| formula | symmetry | case | theory | remark | result |
|---|---|---|---|---|---|
| NaGaGeO4 | I-4 | - | RPA@r2SCAN | doubtful: it includes the strain energy of another functional's geometry | formation energy -2.0 eV/atom |
| trigonal Bi2CN2O2 | No. 164 | (10-10) biaxial strain, ε = -1.2% | DFT (PBEsol) | - | energy relative to the unstrained cell 2.303 meV/atom; mean in-plane stress, positive in tension -1.841 GPa |
| SrCa5Ir2O12 | P1 | - | DFT (PBEsol) | - | largest spin moment on one atom 1.158 μB |
| tetragonal ordered Mg0.5Cd0.25Zn0.25Te | No. 121 | (001) biaxial strain, ε = -2% | M08-SO | - | computed band gap 3.7 eV |
| triclinic bismuth selenide (BiSe2) | No. 2 | pressure: 3 GPa | r2SCAN+D3(BJ) | - | volume 27 Å³/atom |
| cubic MgCoIrSn intermetallic | No. 216 | +3% (110) biaxial strain, out-of-plane dimension fixed | DFT (PBEsol) | - | mean distance to the nearest neighbour 2.701 Å; shortest distance from Ir to its first shell of neighbours 2.710 Å; longest distance from Ir to its first shell of neighbours 2.755 Å |
| tetragonal NaCuHgSiS4 | No. 82 | - | DFT-LDA | - | elastic Debye temperature 231.8 K |
| monoclinic C4H6Se | No. 15 | - | SCAN+rVV10 | - | formation energy 0.1 eV/atom |